First-principles data

clean c-TaN(100), distorted, reaction Hf(NEtMe)4 → C12H31HfN4* + H* (by C-H scission, on the surface's metal atoms; Hf(NEtMe)4 = tetrakis(ethylmethylamido)hafnium), 10 Pa gas pressure, 1.54 nm² cell by transition-state theory on rev-vdW-DF2//r2SCAN+rVV10 (remark: this method missed its lab check on sticking probabilities; a structure isn't fully relaxed; its electronic state is in doubt; the ideal slab's distortion is peculiar to this cell; with estimated vibrations) => Arrhenius activation energy of the reaction from the adsorbed state (250 °C) 0.96 eV, log10 of the rate constant of the reaction from the adsorbed state in s⁻¹ (250 °C) 3.8, log10 of the reverse rate constant in s⁻¹ (250 °C) -3.8, log10 of the reaction probability per collision (250 °C) 0.0
β-Si3N4(0001) with 6.0 OH and 6.0 NH per nm², carrying the product of O-H* + RuCpEt(CO)2 → O-Ru(C5H5)(CO)2* + C2H6, reaction Ru(C5H5)(CO)2* + H2 → RuH(C5H5)(CO)2* + H* (with that H on an atom that held the fragment), 10 Pa gas pressure, 1.50 nm² cell by transition-state theory on r2SCAN+rVV10 (remark: not checked against measurements; the slab has a lower form) => Arrhenius activation energy of the reaction from the adsorbed state (250 °C) 1.45 eV, log10 of the prefactor of the reaction from the adsorbed state in s⁻¹ (250 °C) 11.4, log10 of the rate constant of the reaction from the adsorbed state in s⁻¹ (250 °C) -2.5, log10 of the reaction probability per collision (250 °C) -15.5
amorphous WO3 surface bearing 4.1 OH groups per square nanometer, a model of the native oxide on W metal, tetrakis(dimethylamido)hafnium adsorbed on a full inhibitor layer of 3-hexyne (bound by hexyne + H* → C6H11*; 2.7 per nm²), 10 Pa gas pressure, 1.46 nm² cell by transition-state theory on optB88-vdW//r2SCAN+rVV10 (remark: not checked against measurements; a structure isn't fully relaxed; one patch of a glass that a learned potential made; with estimated vibrations) => log10 of the equilibrium fractional coverage by the intact molecule, ignoring reactions (250 °C) -6.9
bare Ru(0001) surface, reaction Ru(tmm)(CO)3 → Ru(tmm)(CO)3* (between the inhibitors; Ru(tmm)(CO)3 = tricarbonyl(trimethylenemethane)ruthenium) at a full inhibitor layer of (3-aminopropyl)triethoxysilane (bound by APTES → SiC9H22NO3* + ½ H2; 1.3 per nm²), 10 Pa gas pressure, 1.57 nm² cell by transition-state theory on r2SCAN+rVV10 (remark: not checked against measurements; from a constrained structure, not a true saddle; the top may be a constrained point on the way into the layer; with estimated vibrations) => log10 of the prefactor of the reaction from the adsorbed state in s⁻¹ (250 °C) 12.1, log10 of the rate constant of the reaction from the adsorbed state in s⁻¹ (250 °C) 8.8